## V3Ru4Zn (R-3m), (11-20) surface, 6.3 Å film
PET-OMat-S (machine-learned potential) results
surface energy γ: 2.37 J/m²

## (11-20)-oriented ordered Zr₀.₅Ti₀.₅As surface (P6₃mc, hexagonal), 3.7 Å thick film
PET-MAD-S 1.6 (machine-learned potential) results
surface energy γ: 1.19 J/m²

## SrRuSn3 (I4mm), (100) surface, 4.8 Å film
PBEsol results
surface energy γ: 0.86 J/m²

## (110)-oriented MoPt₈ surface (I4/mmm, tetragonal), 11.8 Å thick film
SCAN+rVV10 results
remark: doubtful: it includes the strain energy of another functional's geometry
surface energy γ: 2.15 J/m²

## (100)-oriented Ta₂VRu₅ surface (Pbam, orthorhombic), 10.7 Å thick film
r²SCAN results
surface energy γ: 3.12 J/m²

## Ni7Al (I4/mmm), (100) surface, 3.5 Å film
PBEsol+SOC results
remark: doubtful: it includes the strain energy of another functional's geometry
surface energy γ: 2.53 J/m²

## (110)-oriented WVO₄ surface (I4₁md, tetragonal), 4.7 Å thick film
HSE06 results
remark: doubtful: it includes the strain energy of another functional's geometry
surface energy γ: 0.62 J/m²

## Ta2NbAl2 (P4/mbm), (101) surface, 12.4 Å film
PBEsol results
surface energy γ: 2.60 J/m²

## (10-10)-oriented WRu₅ surface (P-62m, hexagonal), 12.2 Å thick film
HSE12s results
remark: doubtful: it includes the strain energy of another functional's geometry
surface energy γ: 3.59 J/m²

## (100)-oriented Ca₂LaIr surface (Pnma, orthorhombic), 3.8 Å thick film
HSE06 results
remark: doubtful: it includes the strain energy of another functional's geometry
surface energy γ: 0.57 J/m²

## (100)-oriented LaRu₂GeP surface (I4mm, tetragonal), 4.1 Å thick film
HSE06 results
remark: doubtful: it includes the strain energy of another functional's geometry
surface energy γ: 1.88 J/m²

## (110)-oriented CoNi₅Cu₄ surface (P4/mmm, tetragonal), 5.2 Å thick film
MACE-MPA-0 (machine-learned potential) results
surface energy γ: 1.93 J/m²